First-principles data

Compound; Symmetry; System; Method; Remark; Surface energy σ [J m-2]
InCu2Zr(110) surface; Fm-3m, no. 225; slab thickness = 9.0 Å; MACE-MPA-0 (machine-learned potential); -; 1.3
HgBeS2(110) surface; I-42d, no. 122; slab thickness = 5.8 Å; WC; doubtful: it includes the strain energy of another functional's geometry; 0.4